Calculated properties

With r2SCAN-D4//ωB97X-D3(BJ), we obtain for neutral THF loss from gaseous MoO₂Cl₂(thf) upon electron attachment to give MoO₂Cl₂⁻ (thf: tetrahydrofuran) (remark: not checked against measurements) a thermochemical threshold energy at 0 K of -1.88 eV.
With PBE0-D3(BJ)//ωB97X-D3(BJ), we obtain for the gas-phase dissociative ionization e⁻ + Sc(NH2)(OiPr)2 → Sc(OiPr)2 + NH2⁺ + 2 e⁻ (remark: not checked against measurements) a thermochemical threshold energy at 0 K of 15.18 eV.
Calculations on the gas-phase DEA channel YCl₂(NiPr₂) + e⁻ → YCl₂⁻ + NiPr₂ with PBE0-D3(BJ)//ωB97X-D3(BJ) (remark: not checked against measurements) yield a thermochemical threshold energy at 0 K of 2.44 eV.
With CCSD(T)//ωB97X-D3(BJ), we obtain for the gas-phase dissociative ionization e⁻ + RhCp(OH2) → Rh(OH2)⁺ + Cp + 2 e⁻ (remark: not checked against measurements; a large triples correction; a structure keeps a stray imaginary mode) a thermochemical threshold energy at 0 K of 9.90 eV.
Calculations on the gas-phase dissociative ionization e⁻ + S(NHMe)(NEtMe) → S(NHMe)⁺ + NEtMe + 2 e⁻ with PBE0-D3(BJ)//ωB97X-D3(BJ) (remark: not checked against measurements) yield a thermochemical threshold energy at 0 K of 10.27 eV.
With r2SCAN-D4//ωB97X-D3(BJ), we obtain for ion-pair production in the gas phase (e + AsH₂(NiPr₂) → AsH(NiPr₂)⁺ + H⁻ + e) (remark: not checked against measurements) a thermochemical threshold energy at 0 K of 8.43 eV.
With B2GP-PLYP-D3(BJ)//ωB97X-D3(BJ), we obtain for the gas-phase dissociative ionization e⁻ + Co(CO)(NO)(PMe3) → Co(CO)(NO)⁺ + PMe3 + 2 e⁻ (remark: not checked against measurements) a thermochemical threshold energy at 0 K of 8.97 eV.
Calculations on the gas-phase dissociative ionization e⁻ + B(CH2Ph)Cl2 → BCl2⁺ + CH2Ph + 2 e⁻ with CCSD(T)//ωB97X-D3(BJ) (remark: not checked against measurements) yield a thermochemical threshold energy at 0 K of 11.32 eV.